compound; symmetry; system; method; remark; result
C8H8N18O8; P-1; +2% biaxial strain in the (001) plane; SevenNet-0+D3(BJ) (machine-learned potential); doubtful: it relaxed to a cell whose proportions differ from the given one's by over 8%; "strain-induced change in total energy 0.644 meV per atom; mean in-plane normal stress in the tension-positive convention 0.457 GPa"
TiAlRu; Pmma; -; PBEsol; -; E_f -0.46 eV per atom
Ge1 Ni1 Si1 Zr2; C2/m; biaxial ε∥ = +1.2%, (001) plane; HSE06; -; cell volume per atom 16.5 Å³/atom
Ca2 Mn1 S3; P-3m1; in the Ca2MgS3 lattice; LDA+U; -; electron effective mass 0.41 m0
Ni6 Si1 Ti1; P4/mmm; -; r²SCAN+rVV10; -; E_f -0.46 eV per atom
As1 Ba1 P1; P21/m; -; r²SCAN; -; theoretical VBM–CBM gap 0.00 eV
B2 O6 Pt1 Sr1; R-3; -; SevenNet-0 (machine-learned potential); -; lowest optical-branch frequency at the BZ center (negative for an imaginary mode) 108.9 1/cm
Mn1 Ni3 S4; P-43m; -; optB88-vdW+SOC; -; density of states N(E) averaged over approximately EF ± 0.2 eV 0.545 states/eV per atom
Bi1 O6 Sb1 Zn2; R-3; -; mBJ; -; "hole effective mass mh* harmonically averaged over directions 1.512 m0; median ħω of optical transitions 7.967 eV"
MgCN2; R-3m; -3% uniaxial strain along [0001]; G0W0+BSE; -; "binding energy of the first direct exciton 1.046 eV; index of refraction n at a wavelength of 589 nm accounting for electron-hole attraction 1.917"
Al1 B4 Mn2 W1; Pmmm; in the CrMn2AlB4 lattice; r²SCAN; -; "longitudinal sound speed in the polycrystalline material 8.460 km/s; shear sound speed (polycrystalline) 4.905 km/s; Debye temperature from elastic constants 800.8 K"
Hf2 Se7 Te1 Zr2; Pm; +1.5% strain along [100], no Poisson relaxation; r²SCAN+D3(BJ); -; theoretical VBM–CBM gap 0.18 eV
Al2 Cu3 Nb2 Rh1; P3m1; -; PET-OMat-S (machine-learned potential); -; cell volume per atom 14.9 Å³/atom
Al3 Ga2 P5; Cm; under uniaxial strain of -1.5% in the [100] direction; GFN1-xTB (tight binding); -; cell volume per atom 21.6 Å³/atom
fergusonite yttrium niobate; C2/c; -; PBEsol; -; "hole effective mass mh* harmonically averaged over directions 1.792 m0; Hill-averaged shear modulus GH 67.55 GPa; E_VRH 176.8 GPa; Poisson's ratio from the Hill-averaged bulk and shear moduli 0.309; longitudinal sound speed in the polycrystalline material 6.586 km/s"
C16H6Cl2N4; P21/c; P = 2 GPa; LDA; -; hole effective mass mh* harmonically averaged over directions 1.679 m0
Co6 Si4 V1; P-6m2; -; PET-OMat-S (machine-learned potential); -; E_f -0.43 eV per atom
In2MnZnF6; Fm-3m; -; PBEsol+U; -; bulk modulus B 78 GPa
Al2 Co1 Cu2 Nb1; Pmma; +2% strain along [010], no Poisson relaxation; PBEsol; -; "density of states N(E) averaged over approximately EF ± 0.4 eV 0.594 states/eV per atom; strain-induced change in total energy 2.988 meV per atom; stress along the uniaxial loading direction (positive for tension) 3.887 GPa"
Co2 Pd3 Pt3; Fmmm; -; HISS; not the ground state; "density of states N(E) averaged over approximately EF ± 0.4 eV 0.442 states/eV per atom; spin polarization ratio near the Fermi energy -25.22 %; highest spin moment of any atom 2.736 μ_B"
Kr; Fm-3m; -; r²SCAN+D4; -; cell volume per atom 47.0 Å³/atom
As1 Ga3 In3 P5; P3m1; -; PET-MAD-S 1.6 (machine-learned potential); -; cell volume per atom 23.4 Å³/atom
TiV2CrC4; R3m; -; PBEsol; -; E_f -0.48 eV per atom
Al6 Ba5; P-6m2; -; WC; -; density of states N(E) averaged over approximately EF ± 0.4 eV 0.670 states/eV per atom